Simulation summary

MoNiPt2 (Pmmm) by r²SCAN -> formation energy -0.24 eV per atom
TaNiAu₂ (#99) by r²SCAN -> formation energy -0.07 eV per atom
BaNbF6 (R-3m) by r²SCAN -> formation energy -3.61 eV per atom
TlAmS₂ (#166) by r2SCAN+rVV10 -> formation energy -1.45 eV per atom
Mo₃Cr₃B₄ (#38) by r²SCAN -> formation energy -0.37 eV per atom
Sc6GaP2 (Immm) by r²SCAN -> formation energy -0.91 eV per atom
ZrPtCu₄ (#216) by r²SCAN -> formation energy -0.43 eV per atom
SrPdCu₂Ga (#44) by r²SCAN -> formation energy -0.32 eV per atom
Zr₃Te (#123) by r²SCAN -> formation energy -0.48 eV per atom
NiPdF2 (R-3m) by r2SCAN+U+rVV10 -> formation energy -1.19 eV per atom
ScMnCu₄ (#216) by r²SCAN -> formation energy -0.17 eV per atom
Ca3Pd7B2 (R-3m) by r²SCAN -> formation energy -0.66 eV per atom
PbCu(HF2)F4 (P-1) by r²SCAN -> formation energy -1.93 eV per atom
Cs3Pu3SbS8 (R-3m) by r2SCAN+rVV10 -> formation energy -1.64 eV per atom
Rb₃Sc₂PuSe₆ (#12) by r2SCAN+rVV10 -> formation energy -1.84 eV per atom
LiGdOSe (P4/nmm) by r²SCAN -> formation energy -2.61 eV per atom
CeU₂O₆ (#164) by r2SCAN+U -> formation energy -3.73 eV per atom
K3SrPu2O9 (Cm) by r²SCAN -> formation energy -2.52 eV per atom
CaSe (P63/mmc) by r2SCAN+rVV10 -> formation energy -2.26 eV per atom [measured: CaSe (Fm-3m): formation enthalpy -88 kcal/mol, or -1.91 eV/atom (298 K)]
V₃Pd₇ (#12) by r²SCAN -> formation energy -0.28 eV per atom
K4Np3HfS8 (R-3m) by r2SCAN+rVV10 -> formation energy -1.87 eV per atom
Tl₃AtCl₂ (#15) by r2SCAN+rVV10 -> formation energy -0.94 eV per atom
Pd13S3 (Fd-3m) by r²SCAN -> formation energy -0.11 eV per atom
Y₃PdPt₂ (#65) by r²SCAN -> formation energy -1.16 eV per atom
Rb₃Ce(PO₄)₂ (#164) by r2SCAN+U -> formation energy -2.85 eV per atom
Sr₅Ca₂Bi₅ (#12) by r2SCAN+rVV10 -> formation energy -1.02 eV per atom
Cs₈Sb₂Te (#71) by r2SCAN+rVV10 -> formation energy -0.76 eV per atom
Sc₂CoPd (#123) by r²SCAN -> formation energy -0.61 eV per atom
LiBiCu₂F₈ (#97) by r2SCAN+U -> formation energy -2.31 eV per atom
AlW₂MoO₈ (#13) by r2SCAN+U -> formation energy -2.33 eV per atom
Y₈CuAl₂ (#12) by r²SCAN -> formation energy -0.17 eV per atom
Mg2GaGe (P21/m) by r²SCAN -> formation energy -0.18 eV per atom